First-principles data

Within DFT (r2SCAN), an In atom (with a share of the trapped electrons; neighbours O at 2.17, 2.20 and 2.31 Å; nearest metal In at 3.01 Å; 1.66 Å from the defect) at an O vacancy (charge 0; the missing O was bonded to 3 In; nearest metals In at 1.7 Å, In at 2.1 Å, In at 2.4 Å, Ga at 2.9 Å and Ga at 3.5 Å) in a-InGaZnO4 (cooling rate 3 K/ps) (remark: not checked against measurements; a learned potential made the glass; with the core hole its sign may differ) is found to have an initial-state In 1s core-level shift (CLS) from the mean In binding energy in the defect-free film of 0.42 eV and an initial-state chemical shift of the In 1s XPS binding energy from the same atom's defect-free value of 0.28 eV.